| compound | system | theory | remark | min. Zn-O bond distance [angstrom] | maximum Zn–O bond length [angstrom] | r(Zn_surf–Cl_ads) [angstrom] |
|---|---|---|---|---|---|---|
| bare wurtzite ZnO(10-10) | surface Zn atom (bonded to 3 O, and to Cl of the adsorbate; 0.2 Å below the adsorbate-free surface's top heavy atom; one of 2 alike) beside reacted BCl3 (split into BCl2 (on O and Zn) and Cl (on Zn)), coverage 0.75 per nm² | r2SCAN+rVV10 | other products may be lower | 1.85 | 1.96 | 2.53 |